DFT results

Q: What does rev-vdW-DF2 give for an ordered monolayer of the carboxylic acid C7H6O2 (R-COOH → RCOO* + ½ H2, R = phenyl) on clean molybdenum (110) surface (molecular coverage 4.09 nm⁻², 2 per periodic cell) (remark: this kind of calculation missed its lab check; a carboxylate has bent over, and binds through its carbon too)?
A: The film thickness from the topmost atom of the uncoated substrate to the topmost atom of the monolayer, ignoring hydrogen is 5.8 angstrom.